Calculated properties

At the r2SCAN level, a two-dimensional (2D) nanosheet of ReW3Se6Te2 shows a density of states within about 0.2 eV of the Fermi level of 0.187 states/eV per atom.

According to LDA, SrHfZn2 (space group P4/mmm) (+2% uniaxial strain parallel to [001]) has a density of states within about 0.2 eV of the Fermi level of 0.620 states/eV per atom.

According to PBE, titanium monosilicide (space group Cmmm) has a density of states within about 0.2 eV of the Fermi level of 0.536 states/eV per atom.

At the r2SCAN level, hcp Pd (space group P63/mmc) shows a density of states within about 0.2 eV of the Fermi level of 2.256 states/eV per atom.

At the PBEsol level, ordered Zr0.5Ti0.5N (space group R-3m) shows a density of states within about 0.2 eV of the Fermi level of 0.387 states/eV per atom, a mean Fermi velocity of 6.879 10⁵ m/s and an energy relative to the C2/m structure of -10.43 meV/atom.

At the PBE level, Ti2HfCN2 (space group I4/mmm) shows a density of states within about 0.2 eV of the Fermi level of 0.370 states/eV per atom.

According to PBE, TiNbSiGe (space group Pmm2) (ε_biax = +2% in the (001) plane) has a density of states within about 0.2 eV of the Fermi level of 0.578 states/eV per atom, an energy relative to the unstrained cell of 11.94 meV/atom and a mean in-plane stress, positive in tension of 5.604 GPa.

According to LDA, WNbS2Te2 (space group P-6m2) has a density of states within about 0.2 eV of the Fermi level of 0.661 states/eV per atom.